Calculated properties

When the Co-Ni-Al compound Co2NiAl (P4/mmm, #123) is calculated with PBEsol, the lattice parameter a is 3.448 Å and the length of lattice vector c is 3.689 Å.